DFT results

the aqueous cleavage of the Zr-N bond of ZrF3-NHZr(OH)3 (a cluster model of the oxidised surface of a nitride of Zr) by OH⁻, 3 further explicit waters, etchant at 1 mol/L, hydrolysis
functional: ωB97M-V/SMD//B3LYP-D4
remark: this method missed its lab check; the metal has fewer neighbors than in many solids, so may react far more easily than its film; the metal may hold too few waters; ωB97M-V's barriers on metals are below measured ones; forms with a further bridge, which can be much lower, were left out
contribution of the gas-phase electronic energy to Δ‡G at T = 25 °C: 57.4 kJ mol⁻¹
continuum solvation component of the Gibbs free energy barrier at 25 °C: 17.0 kJ mol⁻¹
ZPE part of the Gibbs barrier (25 °C): 3.6 kJ mol⁻¹
thermal correction to ΔH‡ at 25 °C (ZPE not included): -3.7 kJ mol⁻¹
contribution of the entropy of activation to ΔG‡ at 25 °C (−TΔS‡): 7.6 kJ mol⁻¹